Computed values

Sr2YSnO6 [P21/c, no. 14] by r2SCAN => ρλ figure of merit along the worst transport axis 122 ×10⁻¹⁶ Ω m², current spin polarization -100 %
TlZnVF6 [Imma, no. 74] by HSE06 => calculated energy band gap 3.68 eV